Computed values

- EuMoCoP$_2$ (#119): DFT-PBEsol mean density of states in a window of roughly ±0.2 eV centred on E$_F$ 1.050 states/eV per atom, near-E$_F$ spin polarization 34.62 %, G$_{VRH}$ 58.31 GPa, polycrystalline Young's modulus (Hill) 143.9 GPa, elastic constant C$_{11}$ 206.4 GPa, elastic constant C$_{12}$ 86.08 GPa
- SRO (#140), +1% (110) biaxial strain: DFT-r2SCAN magnetic moment per atom 0.40 μB/atom [experimental value: unstrained SrRuO3 (GdFeO3-type orthorhombic perovskite, Pnma): saturation moment per atom = 0.32 μB (approximate)]
- strontium disilicide (#186): DFT-r2SCAN mean density of states in a window of roughly ±0.2 eV centred on E$_F$ 0.119 states/eV per atom, ab-plane unscreened plasma frequency 2.070 eV, c-axis Drude plasma frequency 2.065 eV, (ρλ)_avg over directions 69.28 10⁻¹⁶ Ω m², ρ$_{0λ}$ within the basal plane 66.14 10⁻¹⁶ Ω m², ρ$_{0λ}$ along c 76.57 10⁻¹⁶ Ω m²
- Mg$_2$PbSnTe$_4$ (#10): TASK computed E$_{gap}$ 0.70 eV
- AgSeO3 (P21/m): DFT (LDA) computed E$_{gap}$ 0.75 eV
- KPH$_2$ (#44): DFT-PBEsol electron effective mass 0.60 mₑ
- GdIr$_2$Ga$_2$ (#139): DFT-PBEsol mean density of states in a window of roughly ±0.2 eV centred on E$_F$ 0.529 states/eV per atom, near-E$_F$ spin polarization -13.04 %, largest on-site spin moment 7.024 μB
- MgDyAlPb$_2$ (#156): HISS mean atomic volume 28.7 Å³ per atom
- Cd$_2$Mg$_5$Se$_7$ (#160): MACE-MPA-0+D3(BJ) (machine-learned potential) elastic constant C$_{44}$ 13.30 GPa, Poisson's ratio (Hill) 0.357, longitudinal wave velocity of the polycrystalline aggregate 4.193 km s⁻¹, v$_t$ (polycrystal) 1.978 km s⁻¹, elastic Debye temperature θ$_D$ 221.2 K
- ZnSn$_2$O$_5$ (#63): DFT-HSE06 computed E$_{gap}$ 2.81 eV
- GaSn (#12): DFT-HSE06 (remark: doubtful: it relaxed to a cell whose proportions differ from the given one's by over 8%) computed E$_{gap}$ 0.00 eV
- NaYLuF$_7$ (#38): DFT-r2SCAN electron effective mass 0.63 mₑ